First-principles data

crystal & symmetry & case & method & result \\
\hline
rhombohedral CsKBrI & R3m, No. 160 & +1% strain applied along the [0001] axis & HSE06 hybrid DFT & calculated energy gap 4.75 eV \\
Y3Mg2Al & P4/mmm & on the lattice of Y3Ag2Al & r2SCAN meta-GGA & density of states within about 0.2 eV of the Fermi energy 0.837 states/eV per atom; isotropically averaged Drude plasma energy 2.959 eV; ab-plane unscreened plasma frequency 3.007 eV; Drude plasma energy ħω_p along the c axis 2.860 eV; bulk resistivity × MFP, directional mean 16.57 10⁻¹⁶ Ω m²; basal-plane ρλ 15.45 10⁻¹⁶ Ω m² \\
hexagonal V$_4$ZnC$_2$Sb & P$\bar{6}$m2, No. 187 & - & SevenNet-0 (machine-learned potential) & G$_H$ 44.85 GPa; E$_{VRH}$ 121.2 GPa; elastic constant C$_{11}$ 204.2 GPa; elastic constant C$_{12}$ 125.8 GPa; elastic constant C$_{13}$ 95.80 GPa; elastic constant C$_{33}$ 183.0 GPa \\
cubic Cs$_2$LiAlCl$_6$ & Fm$\bar{3}$m, No. 225 & ε$_{biax}$ = +0.75% in the (111) plane & vdW-DF-cx & volume 24.9 Å³ per atom \\